Task: estimate the r2SCAN+rVV10 result for As(Ge) in cubic Ti₄Co₇Ge₆ (Im3̄m) (1 out of 12).
Answer: ΔE_sub -0.11 eV

Task: estimate the HSE06 result for a vanadium-for-niobium substitution (site 2 of 2) in hexagonal Ta₂Nb₃CN₄ (P6̄m2) (1 out of 12).
Answer: ΔE_sub 0.45 eV

Task: estimate the r2SCAN result for Gd substituting for La (13-fold site) in La3Zn2 (I4/mmm) (1 in 15) (remark: doubtful: the cells may be in different spin or electronic states, so their differences needn't come from the stated change).
Answer: electronic DOS in a window of about ±0.4 eV centered on the Fermi energy 0.914 states/eV per atom

Task: estimate the mBEEF result for Cl substituting for P (site 2 of 7) in TaNbMo5P7 (P3m1) (1 in 21) (remark: doubtful: it includes the strain energy of another functional's geometry).
Answer: ΔE_sub 2.61 eV

Task: estimate the DD-r2SCANH result for Se(Cl) in cubic Rb₂LiLuCl₆ (Fm3̄m) (16.7% Se doping).
Answer: net spin magnetisation per cell 1 Bohr magnetons and largest local spin magnetic moment μ_spin 0.564 Bohr magnetons

Task: estimate the SevenNet-l3i5 (machine-learned potential) result for trigonal GaAl₂N₃ (P31m).
Answer: E_f -1.14 eV per atom

Task: estimate the r2SCAN result for rhombohedral Ta₂CoRu₃ (R3̄m).
Answer: theoretical VBM–CBM gap 0.00 eV

Q: What does r2SCAN give for the (10-11) surface of Ta6V7 (R-3m) (4.3 Å film)?
A: The electronic DOS in a window of about ±0.2 eV centered on the Fermi energy is 1.469 states/eV per atom.